{"formula": "ZrF3 adsorbed on Al-terminated D023-ZrAl3(110)", "xc": "rev-vdW-DF2", "zero-point energy change on adsorption [eV]": 0.04, "net Bader charge on the adsorbate [e]": -0.67, "work function change on adsorption (one adsorbate per 1.47 nm²) [eV]": 0.58, "highest harmonic wavenumber of the adsorbate [cm-1]": 606}